Calculated properties

compound & system & method & remark & result \\
\hline
interstitial O at the (10 -9 -1 7)/(5 -11 6 7) asymmetric grain boundary (22°) of hcp Ru & site no. 114 of 136 in order of increasing energy from a machine-learning potential, 0.84 solutes per nm² & r2SCAN + Landauer transport & this method missed its lab check on pure metals' clean boundaries & Δγ$_{GB}$ (specific resistance change from the clean GB) 0.071 fΩ m²; specific resistance 0.734 fΩ m²; average reflection probability R for electrons incident from the (10 -9 -1 7) grain 53.3 %; average reflection probability R for electrons incident from the (5 -11 6 7) grain 54.4 %; area-normalized Landauer conductance 0.7338 ×10¹⁵ S/m² \\
Sn at the Σ3 (112)[1-10] symmetric tilt grain boundary (coherent twin) in bcc Mo & substitutional (Mo replaced), solute loading 2.74 atoms per nm² & PBEsol + Landauer transport & the same calculation in r2SCAN missed its lab check on pure metals' clean boundaries; may not be converged & Δγ$_{GB}$ (specific resistance change from the clean GB) 0.199 fΩ m²; specific resistance 0.847 fΩ m²; average probability of electron reflection 51.2 %; area-normalized Landauer conductance 0.6045 ×10¹⁵ S/m² \\
Ti at the Σ13 (510)[001] symmetric tilt grain boundary in fcc Cu & substituting for Cu, 3.07 solute atoms per nm² & r2SCAN + Landauer transport & this method missed its lab check on pure metals' clean boundaries; may not be converged & Δγ$_{GB}$ (specific resistance change from the clean GB) 0.219 fΩ m²; specific resistance 0.331 fΩ m²; average probability of electron reflection 27.2 %; area-normalized Landauer conductance 0.8224 ×10¹⁵ S/m² \\
NiAl (CsCl prototype) with Al replaced by Cu at the Σ5 [001](310) STGB & solute concentration per unit boundary area: 3.86 nm⁻² & r2SCAN + Landauer transport & this method missed its lab check on pure metals' clean boundaries; may not be converged & Δγ$_{GB}$ (specific resistance change from the clean GB) -0.021 fΩ m²; specific resistance 0.554 fΩ m²; average probability of electron reflection 35.6 %; area-normalized Landauer conductance 0.6438 ×10¹⁵ S/m² \\
Cl at an asymmetric GB (Σ75, 52.2°, (3 -4 0)/(2 -11 10)) in RuAl (CsCl prototype) & lowest-energy structure located, 3.0 solutes per nm² & r2SCAN + Landauer transport & this method missed its lab check on pure metals' clean boundaries; the solute changed the boundary's structure; a lower structure may exist & Δγ$_{GB}$ (specific resistance change from the clean GB) 0.64 fΩ m²; specific resistance 1.98 fΩ m²; average reflection probability R for electrons incident from the (3 -4 0) grain 72.9 %; average reflection probability R for electrons incident from the (2 -11 10) grain 73.0 %; area-normalized Landauer conductance 0.3678 ×10¹⁵ S/m² \\
Mo substituting for Co at the Σ11 (113)[1-10] symmetric tilt grain boundary in fluorite CoSi2 & 2.13 solute atoms per nm² & LAK + Landauer transport & the same calculation in r2SCAN missed its lab check on pure metals' clean boundaries; may not be converged & Δγ$_{GB}$ (specific resistance change from the clean GB) -0.010 fΩ m²; specific resistance 2.05 fΩ m²; average probability of electron reflection 62.0 %; area-normalized Landauer conductance 0.3023 ×10¹⁵ S/m² \\
F-decorated Σ5(001) twist GB in fcc-Rh & substitutional (Rh replaced), solute loading 1.38 atoms per nm² & r2SCAN + Landauer transport & this method missed its lab check on pure metals' clean boundaries; may not be converged & Δγ$_{GB}$ (specific resistance change from the clean GB) 0.036 fΩ m²; specific resistance 0.434 fΩ m²; average probability of electron reflection 50.8 %; area-normalized Landauer conductance 1.171 ×10¹⁵ S/m² \\
fcc Ir Σ11 (113)[1-10] symmetric tilt GB with Sc at the boundary & substitutional (Ir replaced), solute loading 8.16 atoms per nm² & PBEsol + Landauer transport & the same calculation in r2SCAN missed its lab check on pure metals' clean boundaries; may not be converged & Δγ$_{GB}$ (specific resistance change from the clean GB) 0.95 fΩ m²; specific resistance 1.23 fΩ m²; average probability of electron reflection 71.6 %; area-normalized Landauer conductance 0.5822 ×10¹⁵ S/m² \\